DFT results

Formula & Space group & System & Method & Remark & Result \\
\hline
tetragonal Ni$_5$SnSe$_2$ & I4/mmm & - & r²SCAN & doubtful: it includes the strain energy of another functional's geometry & formation enthalpy -0.27 eV per atom \\
trigonal CuGaTe$_2$ (11$\bar{2}$0) & P3m1 & 8.5 Å film & DFT-LDA & doubtful: it includes the strain energy of another functional's geometry & surface energy γ 0.38 J/m^2 \\
Ti2Sn & - & (10-10) film, about 8 Å thick & r²SCAN & - & work function 4.26 eV \\
NbCuSe2 & P63mc & (11-20) surface, 8.8 Å film & r²SCAN & - & ionization potential (IP) 4.50 eV \\
monoclinic Cd$_2$Nb$_2$O$_7$ & C2/m & - & r2SCAN-L & - & strong-absorption edge at α = 10 × 10⁴ cm⁻¹ 3.726 eV; power reflection coefficient at 589 nm 13.61 %; refractive index at a wavelength of 589 nm 2.169; absorption index k at 589 nm 0.000; refractive index at a wavelength of 193 nm 2.415; absorption index k at 193 nm 0.893 \\
K4Cu2AsSb & Amm2 & neutral K vacancy (site 2 of 2), 32-atom cell & r2SCAN+D3(BJ)-ATM & doubtful: the moment doesn't fit the electron count, so bands are partly filled on this k-mesh & total magnetization of the cell 0.506 μ_B; maximum spin magnetic moment on a single atom 0.034 μ_B \\
Sc2Co3Al & R-3m & Si substituting for Al, 1 in 4 & BLYP & - & density of electronic states g(E) within roughly 0.4 eV on either side of the Fermi level 1.133 states/eV per atom \\
triclinic SrZn$_3$Ga$_9$ & P$\bar{1}$ & neutral Sr self-interstitial (Sr$_{i}$), 26-atom cell, from the pure elements & SOGGA & doubtful: it includes the strain energy of another functional's geometry & defect formation enthalpy ΔH$_f$ 0.04 eV \\
trigonal ordered Mg$_{0.25}$Hg$_{0.25}$Zn$_{0.5}$Te & P3m1 & neutral missing Mg atom (VMg), 32-atom cell, from the pure elements & r²SCAN & - & defect formation enthalpy ΔH$_f$ 3.66 eV \\
monoclinic AlGa$_3$NPAs$_2$ & Cm & - & GGA-PBEsol & - & formation enthalpy -0.36 eV per atom \\
tetragonal V$_5$Se$_4$ & I4/m & - & HSE & - & density of electronic states g(E) within roughly 0.4 eV on either side of the Fermi level 0.442 states/eV per atom \\
tetragonal Al$_2$BP$_2$As & I$\bar{4}$m2 & Ge substituting for B (GeB), 1 in 5 & LAK & doubtful & total magnetization of the cell 0.999 μ_B \\
MgLaPd2Ga & I-4m2 & neutral Ga vacancy, 25-atom cell & HSE & - & density of electronic states g(E) within roughly 0.4 eV on either side of the Fermi level 0.451 states/eV per atom \\
La2Cu2O5 & Pbam & (010) surface, 10.4 Å film & DFT-LDA & doubtful: it includes the strain energy of another functional's geometry & surface energy γ 0.86 J/m^2 \\
Cs2SnCl4Br2 & I4/mmm & neutral Cs interstitial, 36-atom cell & DD-r2SCANH & doubtful & calculated largest energy gap near the Fermi level 3.370 eV; total magnetization of the cell 1 μ_B \\
Fe4Pd4Ni & I4/mmm & (110) surface, 11.4 Å film & GGA-PBEsol & - & magnetization M 1.56 μ_B/atom \\
Cs2NpBr6 & Fm-3m & S substituting for Br, 1 in 24 & vdW-DF2 & not the ground state & total magnetization of the cell 11 μ_B; maximum spin magnetic moment on a single atom 3.191 μ_B \\
monoclinic ordered GeS$_{0.4}$Se$_{0.4}$Te$_{0.2}$ & Cm & - & MACE-MPA-0 (machine-learned potential) & doubtful: it relaxed to a cell whose proportions differ from the given one's by over 8% & G$_H$ 13.19 GPa; Young's modulus E in the Hill approximation 33.48 GPa; VRH Poisson's ratio 0.269; polycrystalline longitudinal elastic wave velocity v$_l$ 2.923 km/s; polycrystalline transverse sound velocity 1.643 km/s; Debye temperature Θ$_D$ from the average sound velocity 188.1 K \\
TaRh$_2$Al & - & (110)-cut slab, about 10 Å thick, with Sn for the outermost Al & HSE & - & calculated E$_{gap}$ 0.00 eV \\
tetragonal ordered In$_{0.75}$Ga$_{0.25}$P & I$\bar{4}$2m & - & HSE & - & lattice parameter along the a axis 5.793 angstrom; lattice parameter c 11.57 angstrom; theoretical density 4.604 g/cm3; avg. NN distance r$_{NN}$ 2.447 angstrom; min. internuclear distance 2.386 angstrom \\
cubic Mn & I$\bar{4}$3m & substitutional Cd impurity (CdMn) (site 3 of 4), 1 in 29 & GGA-PBEsol & doubtful & density of electronic states g(E) within roughly 0.4 eV on either side of the Fermi level 1.242 states/eV per atom; spin polarisation near the Fermi level 4.36 % \\
Mn2Ga3 & P4/m & Sn substituting for Ga (next to 8 Ga and 4 Mn), 1 in 18 & GGA-PBEsol & - & density of electronic states g(E) within roughly 0.4 eV on either side of the Fermi level 0.564 states/eV per atom; spin polarisation near the Fermi level -18.04 %; maximum spin magnetic moment on a single atom 2.602 μ_B \\
InGa2AsSb2 & Pm & neutral Ga vacancy (site 1 of 4), 24-atom cell & GGA-PBEsol & - & calculated energy gap between occupied and unoccupied states 0.000 eV \\
monoclinic ordered NbAs$_{0.25}$P$_{0.75}$ & Cm & Sb substituting for As (SbAs) (site 1 of 2), 1 in 4 & HISS & doubtful: the average over energy may be far from the value at the Fermi level itself, and can even change the other way & density of electronic states g(E) within roughly 0.4 eV on either side of the Fermi level 0.146 states/eV per atom \\